| Compound | Space group | Theory | Result |
|---|---|---|---|
| K5Rb2O2Br3 | I4/mmm | r2SCAN+rVV10 | electrons per atom (filled shells, Rb 4p) 6.0; band centre from the valence band top (filled shells, Rb 4p) -11.91 eV; electrons per atom (filled shells, K 3p) 6.0; band centre from the valence band top (filled shells, K 3p) -13.94 eV; electrons per atom (filled shells, O 2p) 5.4; band centre from the valence band top (filled shells, O 2p) -0.49 eV |
| Cr2Sc2Ge2C | I4/mmm | r²SCAN | electrons per atom (filled shells, Ge 4p) 3.3; band centre from the Fermi level (filled shells, Ge 4p) -2.80 eV; electrons per atom (filled shells, C 2p) 3.4; band centre from the Fermi level (filled shells, C 2p) -4.10 eV |
| AgNpTiO6 | P-31c | r²SCAN | electrons per atom (filled shells, Ag 4d) 9.8; band centre from the valence band top (filled shells, Ag 4d) -1.45 eV; electrons per atom (filled shells, Np 6d) 1.6; band centre from the valence band top (filled shells, Np 6d) -4.53 eV; electrons per atom (filled shells, Np 5f) 3.5; band centre from the valence band top (filled shells, Np 5f) -2.74 eV |
| In4Pd15Zr | P4/mmm | r²SCAN | electrons per atom (filled shells, Zr 4d) 2.8; band centre from the Fermi level (filled shells, Zr 4d) -2.99 eV; electrons per atom (filled shells, Pd 4d) 9.3; band centre from the Fermi level (filled shells, Pd 4d) -2.56 eV; electrons per atom (filled shells, In 5s) 1.1; band centre from the Fermi level (filled shells, In 5s) -5.83 eV |
| Mn4NbMg | F-43m | r²SCAN | electrons per atom (filled shells, Nb 4d) 4.6; band centre from the Fermi level (filled shells, Nb 4d) -1.99 eV; electrons per atom (filled shells, Mn 3d) 5.8; band centre from the Fermi level (filled shells, Mn 3d) -2.42 eV |
| Bi2Ni2Ba | I4/mmm | r²SCAN | electrons per atom (filled shells, Ba 5p) 6.0; band centre from the Fermi level (filled shells, Ba 5p) -13.93 eV; electrons per atom (filled shells, Ni 3d) 9.0; band centre from the Fermi level (filled shells, Ni 3d) -1.54 eV; electrons per atom (filled shells, Bi 6s) 1.8; band centre from the Fermi level (filled shells, Bi 6s) -11.33 eV |
| Ac2Ba2Te5 | Cmce | r2SCAN+rVV10 | electrons per atom (filled shells, Ba 5p) 6.0; band centre from the valence band top (filled shells, Ba 5p) -13.10 eV; electrons per atom (filled shells, Ac 6d) 2.0; electrons per atom (filled shells, Ac 5f) 0.5; band centre from the valence band top (filled shells, Ac 5f) -2.46 eV; electrons per atom (filled shells, Te 5s) 1.7 |
| Al2AuRhLa | P4/nmm | r²SCAN | electrons per atom (filled shells, Au 5d) 9.5; band centre from the Fermi level (filled shells, Au 5d) -5.54 eV; electrons per atom (filled shells, Al 3p) 2.1; band centre from the Fermi level (filled shells, Al 3p) -2.98 eV |